| Compound | Symmetry | System | Theory | Remark | Bulk elastic modulus [GPa] |
|---|---|---|---|---|---|
| In4AsSb3 | I-42m | - | GGA-PBEsol | - | 46 |
| Ni6PdIr2Mn3 | Pmm2 | - | PET-OMat-S (machine-learned potential) | - | 173 |
| TiZnSn | P63/mmc | - | r²SCAN | doubtful: the cell is unstable against strain in DFT | 97 |
| FePt6Ni | P4/mmm | - | MACE-MPA-0 (machine-learned potential) | - | 243 |
| Mg3Co2Mn | P4/mmm | on the lattice of MnCo2Tl3 | HSE | - | 18 |
| Pt6NiRu | I4/mmm | - | MACE-MPA-0 (machine-learned potential) | - | 263 |
| tin ditelluride | I4/mcm | on the lattice of PbTe2 | GGA-PBEsol | - | 36 |
| Al3CuCo4 | R-3m | - | SevenNet-l3i5 (machine-learned potential) | - | 198 |
| RbCs3Se2 | Fmmm | - | SevenNet-0+D3(BJ) (machine-learned potential) | - | 14 |
| Al3Ga5PSb7 | Pmm2 | - | PET-OMAD-S (machine-learned potential) | - | 52 |
| AlCoSr2 | R3m | on the lattice of Sr2PdAl | GGA-PBEsol | - | 16 |
| AuOsSc2 | P4/mmm | - | PET-OMat-S (machine-learned potential) | - | 120 |
| Ba2PdS | R-3m | - | MACE-MPA-0 (machine-learned potential) | - | 29 |
| AlOsNbMg | F-43m | - | PET-OMat-S (machine-learned potential) | - | 170 |
| NiCo6Fe2Lu3 | R-3m | - | PET-OMat-S (machine-learned potential) | - | 121 |
| NiCu6Al | P4/mmm | - | r²SCAN | - | 165 |
| Y5Cu4Ga | P4/mmm | - | PET-MAD-S 1.6 (machine-learned potential) | - | 68 |
| Zn3Pt2Y | P6/mmm | - | PET-OMat-S (machine-learned potential) | - | 118 |
| Ti3WC2N2 | R-3m | - | PET-OMAD-S (machine-learned potential) | - | 273 |
| InCsSe3 | Cc | - | PET-OMAD-S (machine-learned potential) | - | 11 |
| ZnLiTlS2 | I-4m2 | - | r²SCAN | - | 39 |
| EuAg | Pnma | - | GGA-PBEsol | - | 41 |
| Li2BaSnSTeSe2 | Cm | - | MACE-MPA-0 (machine-learned potential) | - | 27 |
| NbKS2 | P-6m2 | - | PET-OMat-S (machine-learned potential) | - | 73 |
| Au2Ni7 | P-31m | - | EAM (force field) | - | 141 |
| AlRu3Ni4 | Pmmm | - | MACE-MPA-0 (machine-learned potential) | - | 205 |
| Au2Ba | Cmmm | - | GGA-PBEsol | - | 53 |
| Al6Ga2Mn | P-62m | - | GGA-PBEsol | - | 92 |
| Sr3Bi2Se4Te2 | R-3m | - | r2SCAN+D3(BJ) | - | 36 |
| CoAgSn6 | R-3 | - | SevenNet-0 (machine-learned potential) | - | 61 |
| HgAuY4 | P4/mmm | on the lattice of Y4AuZn | r²SCAN | - | 64 |
| Ba2Lu2O5 | P4/mmm | - | GGA-PBEsol | - | 105 |